DFT results

| crystal | space group | system | functional | remark | result |
|---|---|---|---|---|---|
| C2 Nb4 Si1 Zn1 | No. 187 | - | HSE06 | - | D(E) averaged from about 0.2 eV below to about 0.2 eV above E<sub>F</sub> 0.304 states/eV per atom |
| ordered Mg<sub>0.5</sub>Zn<sub>0.5</sub>Se | No. 115 | under +2.25% shear between [100] and [001] | PBEsol | - | computed lowest direct band-gap energy E<sub>dir</sub> 1.683 eV |
| Nb2 Ta1 W2 | No. 139 | - | r²SCAN | - | theoretical density 14.33 g/cm^3; mean nearest-neighbour (NN) spacing 2.782 angstrom; unit cell dimension a 3.237 angstrom; unit cell dimension c 16.25 angstrom; mean bond length between the Nb site and its 8 nearest neighbours 2.823 angstrom |
| Cu1 La1 Mg2 P3 | No. 194 | - | HSE06 | - | formation energy -0.79 eV per atom |
| Ga2 S2 Se2 Zn1 | No. 5 | - | r2SCAN+D4 | - | volume 22.0 A^3/atom |
| Hg1 Mn3 S1 Te3 | No. 38 | - | r²SCAN | not the ground state | D(E) averaged from about 0.2 eV below to about 0.2 eV above E<sub>F</sub> 0.061 states/eV per atom; spin polarisation near the Fermi level 58.86 %; highest spin magnetic moment among all atomic sites 4.568 Bohr magnetons |
| ordered Cd<sub>0.25</sub>Hg<sub>0.75</sub>S<sub>0.25</sub>Se<sub>0.75</sub> | No. 6 | - | HSE06 | - | reciprocal of the direction-averaged inverse hole effective mass 0.109 m₀; E<sub>mix</sub> (ref. Cd<sub>4</sub>SSe<sub>3</sub> and Hg<sub>4</sub>SSe<sub>3</sub>, both Pm) 0.384 meV atom⁻¹ |
| C3 Hf1 Nb2 | No. 71 | - | PET-MAD-S 1.6 (machine-learned potential) | - | volume 11.6 A^3/atom |
| Se1 Sr3 Te2 | No. 12 | - | LDA | - | computed bandgap energy 1.67 eV |
| Si1 Ti6 Zn1 | No. 200 | - | PBEsol | - | incompressibility 131 GPa |
| B2 Co1 Mo2 | No. 71 | under biaxial strain of +0.5% in the (001) plane | r²SCAN | - | D(E) averaged from about 0.2 eV below to about 0.2 eV above E<sub>F</sub> 0.521 states/eV per atom; elastic strain energy 1.041 meV atom⁻¹; average in-plane normal stress (+ tensile, − compressive) 3.278 GPa |
| Cd1 Li1 Nb1 Pt1 | No. 216 | - | LDA | - | average electron effective mass 0.23 m₀ |